According to HISS, the (110) surface of Mg2MnGaN4 (Pmn21) (8.5 Å film) has a calculated band gap Eg of 2.5 eV.

According to HSE06+D3, a sheet of InSbSe3 (Cmc21) (2 layers) has an IP of 5.5 eV.

According to PBEsol+SOC, the (010) surface of MnZnF4 (P21/c) (4.8 Å film) (remark: not the ground state) has a max. atomic spin moment ms of 4.527 μ_B and a maximum on-site orbital magnetic moment (absolute value) of 0.000 μ_B.

According to vdW-DF3-opt1, the MgScCu2Ga2 (11-20) surface (P-3m1, No. 164) (10.6 Å thick film) (remark: doubtful: it includes the strain energy of another functional's geometry) has a γ_surf of 1.5 J/m^2.

At the HSE06 level, a F_i[0] center in Cd4Hg2S5Te (C222, No. 21) (24-atom host supercell) shows a calculated largest gap near EF of 1.435 eV and a calculated highest occupied to lowest unoccupied eigenvalue gap of 0.000 eV.

At the HISS+SOC level, the InAlO3 (100) surface (Pnma, No. 62) (5.2 Å thick film) shows an IP of 7.9 eV.

According to PBEsol, a Pt_i[0] center in ScPt5Si (P4/mmm, No. 123) (28-atom host supercell) has a N(E) within ~0.4 eV of EF of 0.421 states/eV per atom.

According to r2SCAN, the (100) surface of FrLiMgTe2 (I-4m2) (13.9 Å film) has an IP of 4.8 eV.

At the PBEsol level, CoPd2 (Immm) shows a cell volume per atom of 13 A^3/atom.

According to r2SCAN, BaCaMgMoO6 (F-43m, No. 216) has a cell volume per atom of 13 A^3/atom.

According to HSE06, a Ge_Ga center in CrGaF4 (C2/c, No. 15) (1 out of 6) (remark: doubtful: the run may have ended in a false, metastable or unconverged electronic or spin state) has a calculated largest gap near EF of 2.431 eV, a calculated highest occupied to lowest unoccupied eigenvalue gap of 2.431 eV and a max. atomic spin moment ms of 3.678 μ_B.

At the r2SCAN+D3(BJ) level, a 2D form of Sn4PtS10 (C2/m, No. 12) (2-layer) (remark: doubtful) shows a CBM effective mass of 0.53 m_e.

At the PET-OMat-S (machine-learned potential) level, a Ta_Y center (site 1 of 2) in YSi3 (I4/mmm, No. 139) (1 out of 8) shows a substitution energy of 2.1 eV.

According to PBEsol, corundum-type In2O3 (R-3c, No. 167) has an E_form of -1.7 eV per atom. Experimentally, it has a formation enthalpy of -925.92 kJ/mol (α, 298 K).

At the MACE-MPA-0 (machine-learned potential) level, Fe2Ni5 (C2/m, No. 12) (remark: without LO-TO splitting) shows a maximum zone-center phonon frequency (no LO-TO splitting) of 244 cm^-1.

According to LDA, W substituting for V in VAgGa (P4/nmm) (1 in 8) has a N(E) within ~0.4 eV of EF of 0.499 states/eV per atom.

At the PBEsol level, a neutral N vacancy (site 2 of 3) in HfTi5C3N3 (P4mm) (48-atom cell) shows a N(E) within ~0.4 eV of EF of 0.311 states/eV per atom.

At the PET-OMat-S (machine-learned potential) level, the KSrRhH6 (110) surface (F-43m, No. 216) (5.4 Å thick film) shows a γ_surf of 0.3 J/m^2.

At the r2SCAN level, ScIrGa (Pnma) shows a cell volume per atom of 17 A^3/atom.

According to r2SCAN+D4, the In2AlF6 (010) surface (C2/m, No. 12) (7.2 Å thick film) has a N(E) within ~0.2 eV of EF of 0.052 states/eV per atom.

At the HSE06 level, the (100) surface of Mg5Ga4Al4 (I4/m) (7.7 Å film) shows a calculated band gap Eg of 0.0 eV.

At the r2SCAN+D3(BJ) level, Ti2Pd3Te8Se2 (P3m1, No. 156) shows a cell parameter a of 3.898 Å and a cell length c of 28.55 Å.

At the HSE06 level, an Ag_Cu center (next to 2 Al, 8 Cu and 2 Ni) in NiCu6Al (P4/mmm, No. 123) (1 out of 24) (remark: doubtful: it includes the strain energy of another functional's geometry) shows a substitution energy of 0.5 eV.

According to PBEsol, a (11-20) film of Zr4CSb2As (about 7 Å thick) has a N(E) within ~0.2 eV of EF of 0.641 states/eV per atom.

At the MACE-MPA-0 (machine-learned potential) level, Co2ZnSi (Fm-3m, No. 225) shows a GH of 79.68 GPa, a Hill-averaged Young's modulus of 212.2 GPa, a c11 of 280.6 GPa, a c12 of 173.8 GPa, a c44 of 104.2 GPa and a Poisson's ratio (Voigt–Reuss–Hill average) of 0.331.

At the SevenNet-0 (machine-learned potential) level, the (101) surface of Hf4NiSn (P4/mcc) (6.3 Å film) shows a γ_surf of 1.4 J/m^2.

According to r2SCAN+SOC, the VRu3 (0001) surface (P6_3/mmc, No. 194) (6.3 Å thick film) has a γ_surf of 2.5 J/m^2.

According to r2SCAN, a slab cut parallel to the (001) plane of SrNi4P2 (with a thickness of about 9 Å, orientation given in the ordered crystal's own axes) has a N(E) within ~0.2 eV of EF of 0.831 states/eV per atom.

According to HSE12, HfZr3N (Pm-3m, No. 221) has a calculated band gap Eg of 0.0 eV.

At the PBEsol level, the AgZn4 (001) surface (Immm, No. 71) (20.4 Å thick film) shows a work function of 4.2 eV.

According to PBEsol, the (010) surface of LaBiO3 (P21/c) (6.3 Å film) has an E_vac − E_CBM of 2.3 eV.

At the HSE06 level, the Sc2Te3 (001) surface (Fddd, No. 70) (18.2 Å thick film) shows an IP of 5.2 eV.